formula & symmetry & system & functional & remark & result \\
\hline
orthorhombic ZrSi2 (zirconium disilicide) & Cmcm & substitutional K on the Zr site (K_Zr) & r²SCAN & - & Bader charge on K 0.52 e; magnetic moment on the K atom 0 μB; defect relaxation volume 12.4 Å3; minimum K-Si distance 2.78 Å \\
tetragonal Ta4N5 & I4/m & K at an interstitial site (K_i) & r²SCAN & - & Bader charge on K 0.58 e; magnetic moment on the K atom 0 μB; defect relaxation volume 12.7 Å3; minimum K-N distance 2.34 Å \\
orthorhombic TiSi2 (titanium disilicide) & Cmcm & K diffusion via vacancies, Si-site substitution plus Si vacancy, a < c < b cell convention & r²SCAN & - & Bader charge on K at the saddle point 0.49 e; magnetic moment of K at the transition state 0 μB; defect relaxation volume in the saddle-point configuration 14.1 Å3; minimum K-Si distance at the transition state 2.69 Å; minimum K-Ti distance at the transition state 2.71 Å \\
an extra K atom in amorphous Ru72B28 & - & relaxed from the largest voids, mean over sites & r²SCAN & a learned potential made the glass & net Bader charge on K in the relaxed resting position 0.60 e; V_Bader(K) at the energy minimum 13.1 Å3; magnetic moment of K at rest (not at a saddle point) 0 μB; nearest-neighbor distance of K in the relaxed structure 2.65 Å \\